Calculated properties

According to ωB97M-V//r2SCAN+rVV10, a neutral Sb atom on N's site in clean GaN(10-10) surface (1.32 nm² simulation cell) (remark: r2SCAN+rVV10 missed its lab check) has a surface segregation energy referenced to layer 6, negative if favored of -5.47 eV and an E(layer 4) − E(layer 6) of -0.16 eV.
At the r2SCAN+rVV10 level, a neutral N atom on Ge's site in Ge(110) surface covered with adsorbed chlorine (1.36 nm² simulation cell) (remark: this method missed its lab check; includes a rearrangement of the surface; includes the strain of a crowded layer; other bonds change too; the dopant has lost some of that site's bonds) shows a surface segregation energy referenced to layer 6, negative if favored of -0.77 eV.
According to HSE06-D3(BJ)//r2SCAN+rVV10, a neutral Te atom on As's site in clean AlAs(110) surface (1.36 nm² simulation cell) (remark: r2SCAN+rVV10 missed its lab check; its electronic state is in doubt) has a surface segregation energy referenced to layer 6, negative if favored of -0.98 eV, a segregation energy from the 6th to the 2nd atomic layer, negative if favorable of -0.35 eV, a subsurface segregation energy from layer 6 to layer 3, negative if favored of -0.39 eV and an E(layer 4) − E(layer 6) of -0.23 eV.